Calculated properties

When YSc2In2N5 (R3m) (-3% biaxial strain in the (0001) plane) is calculated with PBE, the effective mass of electrons is 0.52 m0.
When SnPSe3 (P21/c) (-3% uniaxial strain along [100]) is calculated with PBE (remark: doubtful: the k-points may have missed a band edge, or a crossing of bands), the effective mass of electrons is 0.63 m0.
We ran rev-vdW-DF2 on ordered Sn0.25Ge0.75S0.5Se0.5 (Pm, monoclinic) and found that its effective mass of electrons is 0.23 m0.
We ran PBE on CsSi (cesium monosilicide) (I4_1/acd, tetragonal) ((100) plane strained biaxially by +2.25%) and found that its effective mass of electrons is 0.47 m0.
We ran PBEsol on TiPb3O6 (P4/mmm, tetragonal) (remark: doubtful: the gap is so narrow that the bands may be inverted) and found that its effective mass of electrons is 0.22 m0.
We ran LDA on ordered Mg0.5Cd0.25Zn0.25O (P4/mmm, tetragonal) and found that its effective mass of electrons is 0.22 m0.
When petedunnite (CaZnSi2O6) (applied [100]–[010] shear of +0.75%) is calculated with PBEsol, the effective mass of electrons is 0.40 m0.
When ZrSiC2 (R3m) (+1.6% uniaxial strain along [0001], other dimensions held) is calculated with PBEsol, the effective mass of electrons is 0.49 m0.